* Si(100)-(2×1), with one H on each dimer atom, after replacing 3.4 H per nm² by I, reaction H(surface) + HI(g) → I(surface) + H2(g), 1.18 nm² cell: r2SCAN+rVV10 (remark: this method missed its lab check on metals) coverage-averaged reaction energy, 0 → this coverage -0.97 eV, mean energy change of the reaction on going from 1.7 nm⁻² to this coverage -0.97 eV